Computed values

Q: What does vdW-DF-C09 give for scandium replacing strontium (site 3 of 4) in ordered Sr₀.₇Ca₀.₃ (space group C2/m) (14.3% Sc-doped)?
A: The density of states within about 0.4 eV of the Fermi level is 1.409 states/eV per atom.

Q: What does r²SCAN+SOC give for sulfur replacing phosphorus (4-fold site) in calcium platinum gallium phosphide Ca₂Pt₇GaP₃ (space group F222) (1 in every 12 substituted) (remark: doubtful: it includes the strain energy of another functional's geometry)?
A: The substitution energy is 0.3 eV.